Calculated properties

Formula & Case & Functional & Remark & Result \\
\hline
amorphous indium niobium oxide (In:Nb = 5:1 in atomic ratio) with interstitial hydrogen & mean of the values at the individual sites & DD-PBE0 & a learned potential made the glass; not checked against measurements; leaves out levels buried in the valence band, so may be too shallow; some of its traps are shallow in r2SCAN, and may ionise in a larger cell & filled defect level E_d − E_CBM (Kohn-Sham), charge -1, as a hydroxyl beside two trapped electrons -1.91 eV \\
bare Si0.5Ge0.5(100), with buckled dimers (p(2×2)) & etch step ClF3(g) → ClF (near the surface, with no covalent bond to it) + F (on 1 Ge) + F (on 1 Si) (ClF3 breaking its Cl-F bond), 1.22 nm² cell & rev-vdW-DF2//r2SCAN+rVV10 & not checked against measurements; a lower product lies off this path; one random arrangement of the alloy & energy of the product state with respect to the non-interacting reactants -6.11 eV \\
gaseous GeMe3(O2CH) & name: (formato)trimethylgermane & G0W0@ωB97X-D3(BJ)//ωB97X-D3(BJ) & not checked against measurements & ionization energy of occupied level 12, counted from the highest, degenerate levels grouped 20.4 eV; ionization energy of occupied level 13, counted from the highest, degenerate levels grouped 22.4 eV; ionization energy of occupied level 14, counted from the highest, degenerate levels grouped 23.4 eV; ionization energy of occupied level 15, counted from the highest, degenerate levels grouped 30.7 eV; ionization energy of occupied level 16, counted from the highest, degenerate levels grouped 33.1 eV \\
zinc monoxide & In–vacancy complex (In_Zn–V_O), overall spin moment 0 μB when the defect charge is +3, 1 μB when it is +2, metastable arrangement when it is +2 & DD-r2SCAN & one charge is never the lowest (negative U); the pair isn't bound at some charges; one vibration describes it poorly; from an extrapolated curve; such values missed their lab check & Huang–Rhys factor in charge state +2, starting from the geometry of charge state +3 79 \\